Simulation summary

| compound | space group | system | functional | calculated lowest direct bandgap [eV] |
|---|---|---|---|---|
| InGa3Al2N6 | P3m1 | +2.4% biaxial strain in the (0001) plane | HSE06@PBE | 2.005 |